Mo3S3Se2Te (Cm, #8) / r2SCAN+D3(BJ) / formation energy: -0.8 eV/atom
LaHfN2 (R-3m, #166) / SCAN+rVV10 / volume: 14 Å³/atom
elpasolite Cs2NaLuBr6 (Fm-3m) / GGA-PBEsol / formation energy: -2.0 eV/atom
AgIr2Cu (P4/mmm, #123) / PBEsol+SOC / density of states within about 0.2 eV of the Fermi level: 1.472 states/eV per atom / mean Fermi velocity: 2.838 10⁵ m/s
HgCd3Se2Te2 (Amm2) / GGA-PBEsol / formation energy: -0.4 eV/atom
full-Heusler VRu2Si, at 5 GPa / r²SCAN (remark: not the ground state) / magnetic moment: 0.2 μB/atom
K2NbRuO6 (P4/mmm, #123) / LDA / density of states within about 0.2 eV of the Fermi level: 0.397 states/eV per atom / largest spin moment on one atom: 0.000 μB
Nb2WCN2 (Amm2) / HSE / elastic Debye temperature: 735.0 K